DFT results

ZnBe4SSe4 (I-4m2) by DFT (LDA) (remark: doubtful: it includes the strain energy of another functional's geometry) -> formation energy -0.83 eV/atom